Simulation summary

rev-vdW-DF2 run on transfer of one hydrogen atom from CH₃CH(CH₃)OH* to the surface, leaving CH₃CH(CH₂)OH*, on Rh(111) initially covered with 1.9 Cp rings/nm², slab area 1.57 × 10⁻¹⁴ cm² per cell (remark: this method missed its lab check on clean surfaces' barriers; the clean surface's cell may differ in width) finished: transition-state energy relative to that on the clean surface, both referenced to the gas phase = 0.17 eV
rev-vdW-DF2 run on the reaction Ru(Me-amd)2(CO)2* → Ru(Me-amd)(CO)2* + Me-amd* on Ru(10-15) precovered with 5.9 O per nm², 1.69 nm² cell, Me-amd: N,N'-dimethylacetamidinate (remark: this method missed its lab check on clean surfaces' barriers; the layer rearranges into a higher form than its reference, and a lower one may exist; the search may have missed a lower arrangement of the layer; it binds differently on the clean surface) finished: transition-state energy relative to that on the clean surface, both referenced to the gas phase = 1.68 eV